| crystal | space group | system | functional | remark | result |
|---|---|---|---|---|---|
| the gas-phase dissociative ionization e⁻ + RuH(PF3)4 → Ru(PF3)4⁺ + H + 2 e⁻ | - | - | r2SCAN-D4//ωB97X-D3(BJ) | not checked against measurements | thermodynamic energy threshold E_thr at 0 K 10.28 eV |
| gas-phase dissociative electron attachment e⁻ + Rh(OMe)3 → Rh(OMe)2⁻ (rearranged) + OCH3 | - | - | r2SCAN-D4//ωB97X-D3(BJ) | not checked against measurements | thermodynamic energy threshold E_thr at 0 K 0.85 eV |
| a-InGaZnO (In:Ga:Zn = 3:1:2) | - | O atom (of a hydroxyl; neighbours Zn at 2.02 Å (which has 4 O), In at 2.13 Å (5 O), In at 2.38 Å (5 O); H at 0.970 Å; 0.97 Å from the defect) at interstitial H (charge +1; as a hydroxyl; nearest metals Zn at 2.5 Å, In at 2.5 Å, Zn at 2.7 Å, In at 2.8 Å and Ga at 3.5 Å) | r2SCAN | not checked against measurements; a learned potential made the glass; includes a lasting rearrangement of the glass; without the cell's charged background, about 0.2 eV higher per unit of positive charge; with the core hole its sign may differ | O 1s binding energy shift in the initial-state approximation, relative to the O mean in the pristine film 1.31 eV; O 1s binding energy shift in the initial-state approximation, relative to the same atom without the defect 1.27 eV |
| TiI4 adsorbed on bare Rh(111) | - | coverage 1.01 per nm², intact | rev-vdW-DF2 | the same calculation in r2SCAN+rVV10 missed its lab check; partly dissociated, with a bond stretched by over 18%; at best metastable, as a reacted form is lower in r2SCAN+rVV10 | adsorption energy E_ads (negative = exothermic) -5.28 eV |
| [Co(C4H2O4)(H2O)5] dissolved in water | - | octahedral, quartet, ligand bound by 1 carboxyl O; ligand, in any protonation state: maleate | B3LYP-D4/C-PCM with 12 explicit outer waters | - | Co–O(ligand carboxyl) bond distance (mean) 2.097 Å; average Co–O_w bond distance 2.136 Å; number of solute–outer water hydrogen bonds with the solute as donor 7; no. of H-bonds accepted from outer H₂O 8 |
| a-InZnO (In:Zn = 1:1) | - | In atom (bonded to 5 O; 2.64 Å from the defect) at interstitial H (charge +1; as a hydroxyl; nearest metals In at 2.6 Å, In at 2.6 Å, In at 2.7 Å, In at 2.8 Å and In at 2.8 Å) | r2SCAN | not checked against measurements; a learned potential made the glass; includes a lasting rearrangement of the glass; without the cell's charged background, about 0.2 eV higher per unit of positive charge; with the core hole its sign may differ | In 1s binding energy shift in the initial-state approximation, relative to the In mean in the pristine film 0.32 eV; In 1s binding energy shift in the initial-state approximation, relative to the same atom without the defect -0.20 eV |
| gas-phase DEA channel P(NH2)3 + e⁻ → P(NH2)2⁻ + NH2 | - | - | r2SCAN-D4//ωB97X-D3(BJ) | not checked against measurements | thermodynamic energy threshold E_thr at 0 K 3.08 eV |
| wurtzite AlN(0001) slab between two RuAl(110) contacts held at equal potential | - | 8 cation planes in the film, lattice mismatch taken up by straining the CsCl-type RuAl, sharp-interface monodomain model | spin-polarized r2SCAN+rVV10 on geometries relaxed without spin | the same calculation in r2SCAN+rVV10 missed its lab check; the electrode is strained by up to 6.2%; an electrode reconstructed; includes any change in the interface's bonding | change in the interfacial barrier E_C − E_F on ferroelectric switching (P away from minus toward the electrode) -0.35 eV |
| clean (110) surface of tungsten in comparison with amorphous SiO2 bearing 4.1 OH per square nanometer | - | initial uptake of (cyclopentadienyl)tris(dimethylamido)hafnium after the inhibitor benzotriazole (100 Pa; a layer with a one-molecule gap in each cell wherever it stays), precursor pressure at the surface 10 Pa | transition-state theory on optB88-vdW//r2SCAN+rVV10 (no better than guessing on published processes) | r2SCAN+rVV10 missed its lab check on sticking probabilities; first steps on ideal surfaces, not a film's selectivity; one patch of a glass that a learned potential made; the slab has a lower form; this approach missed its lab check on selectivity; uptake on SiO2 is rough; uptake on W(110) may be too high | log10 of the relative uptake rate on W(110) versus SiO2 at 150 °C 0.0; log10 of the relative uptake rate on W(110) versus SiO2 at 250 °C -0.3; log10 of the relative uptake rate on W(110) versus SiO2 at 350 °C -1.1 |
| reaction Ru(cymene)(chd)* → Ru(cymene)* + chd* on Ru(0001) precovered with 0.6 cymene per nm² | - | 1.59 nm² cell, chd: 1,3-cyclohexadiene, cymene: p-cymene | r2SCAN+rVV10//rev-vdW-DF2 | the same calculation in rev-vdW-DF2 missed its lab check on clean surfaces' barriers; the clean surface's value is doubtful; DFT didn't follow the whole path; the saddle is mainly another motion than the bond's breaking; it binds differently on the clean surface | ΔE_TS relative to the clean surface (gas-phase reference for both) 3.18 eV |
| hydroxylated monoclinic ZrO2(-111), with 4.5 bridging OH per nm² | - | reaction O-H* + HfCp(OMe)3 → O-Hf(C5H5)(OMe)2* + MeOH (HfCp(OMe)3 = (cyclopentadienyl)trimethoxohafnium), 1.33 nm² cell, gas at 10 Pa | transition-state theory on HSE06-D3(BJ)//r2SCAN+rVV10 | r2SCAN+rVV10 missed its lab check on sticking probabilities; a lower path may exist; includes a rearrangement of the surface; with estimated vibrations | log₁₀ of the net reaction rate per surface site (s⁻¹) at 150 °C, side reactions ignored -0.8; log₁₀ of the net reaction rate per surface site (s⁻¹) at 250 °C, side reactions ignored 1.6; log₁₀ of the net reaction rate per surface site (s⁻¹) at 350 °C, side reactions ignored 3.1; log₁₀ of the net reaction rate per surface site (s⁻¹) at 450 °C, side reactions ignored 3.9 |
| amorphous Al2O3 with 7.2×10¹⁴ OH/cm² | - | reaction CF3COOH → C2O2F3* + H*, 1.11 nm² periodic slab, gas held at 10 Pa | transition-state theory on rev-vdW-DF2//r2SCAN+rVV10 | this method missed its lab check on sticking probabilities; no saddle was found; one patch of a glass that a learned potential made; the product can fall back, so it assumes a further step that takes 1 s; the slab has a lower form | log₁₀ of the net reaction rate per surface site (s⁻¹) at 150 °C, side reactions ignored 3.7; log₁₀ of the net reaction rate per surface site (s⁻¹) at 250 °C, side reactions ignored 0.3; log₁₀ of the net reaction rate per surface site (s⁻¹) at 350 °C, side reactions ignored -2.0; log₁₀ of the net reaction rate per surface site (s⁻¹) at 450 °C, side reactions ignored -3.7 |
| Ti(NMe2)4 adsorbed on bare Ni(111) | - | molecularly adsorbed at 1.20 per nm² | vdW-DF2 | the same calculation in r2SCAN+rVV10 missed its lab check | adsorption energy E_ads (negative = exothermic) -0.94 eV |
| Pca2₁ Hf0.5Zr0.5O2 with 12.5% Ce on the cation sites | - | fully relaxed, one Hf14Zr14Ce4O64 special quasirandom structure (SQS), single-domain, x_1 along the long axis and x_3 along P, with P referenced to fluorite | PBEsol | not checked against measurements | e33 -1.53 C/m²; e31 -1.33 C/m²; e32 -1.45 C/m²; e15 -0.15 C/m²; e24 0.72 C/m² |
| Cu | Fm-3m | biaxial tension, ε_xx = ε_yy, σ_zz = 0, z ⊥ (110) | RPBE | not checked against measurements; in r2SCAN an instability sets in before the peak | theoretical strength σ_th under biaxial loading (first maximum of true stress vs. strain) 19.0 GPa; biaxial engineering strain at peak stress 20 % |
| splitting of adsorbed COOH into adsorbed CO2 and one hydrogen adatom on the silicon-terminated (10-11) plane of hexagonal MoSi2 | - | - | harmonic transition-state theory on r2SCAN+rVV10//rev-vdW-DF2 | the same calculation in rev-vdW-DF2 missed its lab check on barriers | base-10 logarithm of the per-site reverse rate constant in s⁻¹ at 300 °C and unit coverages 2.8 |
| interstitial H in the Si4O5N2/Si(001) interface region | - | 0.9 Å into Si, measured from interface 2, 1 N bonds (q = +1), 1 Si bonds (q = -1) | HISS | one site in one model; its depth differs with its charge; the same calculation in HSE06 missed its lab check | (+1/-1) charge transition level above the Si VBM 1.25 eV |
| zincblende GaAs | F-43m | V_As, global-minimum configuration found for each charge state | DD-r2SCAN | - | minimum principal component of the elastic dipole tensor, charge state +1, Fermi level at the valence band maximum (positive for expansion) -9.9 eV; middle of the three eigenvalues of the elastic dipole P, charge state q = +1, Fermi level pinned at the VBM, P > 0 for expansion -0.8 eV; largest eigenvalue of the defect force-dipole tensor at charge +1, with the Fermi level at the valence band edge (positive when the defect expands the lattice) 0.7 eV |
| isolated system of one neutral helium atom and one neutral hafnium atom | - | screened-to-unscreened ratio of the internuclear potential, for the lowest state found | scalar-relativistic r2SCAN | not checked against measurements; lacks spin-orbit coupling, which matters here | screening function φ(0.6 Å) 0.0400; screening function φ(0.7 Å) 0.0279; screening function φ(0.8 Å) 0.0200; screening function φ(0.9 Å) 0.0145; screening function φ(1 Å) 0.0105; screening function φ(1.1 Å) 0.00745 |
| MoCl5···H2O2 precursor complex on the gas-phase protolysis pathway to Mo(OOH)Cl4 + HCl | - | spin multiplicity 2 | ωB97M-V//ωB97X-D3(BJ) | not checked against measurements | enthalpy relative to the separated reactants at 298 K -56.1 kJ/mol |
| reaction AlCl2(NCO)(g) → AlCl(NCO)(g) + Cl(g) | - | - | r2SCAN-D4//ωB97X-D3(BJ) | not checked against measurements | BDE at 0 K 4.93 eV |
| 3C-GaP | - | O_i, electrically neutral, 1x10^20 defects/cc | r2SCAN + T-matrix and Boltzmann transport | this method missed its lab check; rough, as an atom is too loosely held to be harmonic | mean phonon relaxation rate due to defect scattering at 0.5 THz 0.0031 ns⁻¹; mean phonon relaxation rate due to defect scattering at 1 THz 11 ns⁻¹; mean phonon relaxation rate due to defect scattering at 1.5 THz 1.4 ns⁻¹; mean phonon relaxation rate due to defect scattering at 2 THz 6.2 ns⁻¹; mean phonon relaxation rate due to defect scattering at 3 THz 42 ns⁻¹ |
| gas-phase reaction Sn(dmae)2 → Sn(dmae) + dmae | - | dmae: 2-dimethylaminoethoxo | a collision-limit estimate on ωB97M(2)//PBE0-D3(BJ) | not checked against measurements | log10 of an upper bound on the high-pressure rate constant in s⁻¹ at 200 °C -22.9; log10 of an upper bound on the high-pressure rate constant in s⁻¹ at 300 °C -15.1; log10 of an upper bound on the high-pressure rate constant in s⁻¹ at 400 °C -9.7 |
| isolated system of one neutral magnesium atom and one neutral zirconium atom | - | ΔE = E_pair − ΣE_atom, lowest electronic state identified | scalar-relativistic CCSD(T) | not checked against measurements | interaction energy ΔE_int at 1.2 Å 46.35 eV; interaction energy ΔE_int at 1.3 Å 31.90 eV; interaction energy ΔE_int at 1.4 Å 22.11 eV; interaction energy ΔE_int at 1.5 Å 15.34 eV; interaction energy ΔE_int at 1.6 Å 10.88 eV; interaction energy ΔE_int at 1.8 Å 5.885 eV |